Q: What does mBEEF give for the (11-20) surface of Ga2Al2NP3 in R3m (7.3 Å film)?
A: The calculated bandgap energy is 2.07 eV.

Q: What does MS2 give for orthorhombic Ti2TaSi6 in No. 21?
A: The mean density of states in a window of roughly ±0.4 eV centred on E_F is 0.302 states/eV per atom.

Task: estimate the DFT (PBEsol) result for monoclinic Cu4MoSO10 in No. 8.
Answer: mean density of states in a window of roughly ±0.4 eV centred on E_F 0.415 states/eV per atom and mixing enthalpy with respect to C2/m Cu2MoO5 and C2/m Cu2SO5 8.113 meV atom⁻¹

Q: What does rVV10 give for Ta3WS6Te2 in P1?
A: The mean density of states in a window of roughly ±0.4 eV centred on E_F is 0.521 states/eV per atom.

Q: What does DFT (PBEsol) give for a neutral missing O atom (site 12 of 12) in monoclinic CdGa5Al5O16 in No. 8 (supercell size: 27 atoms, reference: pure elements)?
A: The E_form is 4.73 eV.

Task: estimate the WC result for Cr2FeAl in F-43m (remark: doubtful).
Answer: net magnetization 0.25 μB per atom

Task: estimate the HSE06 hybrid DFT result for tetragonal TiTaNb2N4(110) in No. 99 (slab thickness = 4.3 Å).
Answer: mean density of states in a window of roughly ±0.2 eV centred on E_F 0.395 states/eV per atom

Q: What does MACE-MPA-0 (machine-learned potential) give for monoclinic Ba2AlSnAs in No. 11?
A: The atomic volume is 36.5 A^3/atom.